Calculated properties

DFT-LDA gives a neutral Si vacancy in YScSi2O7 (C2) (33-atom cell) a total spin magnetic moment of the cell of 0.000 μB and a highest spin magnetic moment among all atomic sites of 0.000 μB.
DFT-LDA predicts that a sheet of rhombohedral Sb2Te3 (diantimony tritelluride) (R-3m) (3 layers) has an ionisation energy of 4.9 eV.
DFT-LDA gives hexagonal CoRh (P-6m2) (remark: doubtful: it includes the strain energy of another functional's geometry) a ΔH_f of 0.1 eV per atom.
PET-OMat-S (machine-learned potential) gives the (110) face of tetragonal Al2CuNi (P4/mmm) (6.1 Å film) a surface formation energy of 1.3 J m⁻².